Task: estimate the DFT-r2SCAN result for Cu2FNbO4 (P21/c, monoclinic).
Answer: magnetic moment 0.00 μB/atom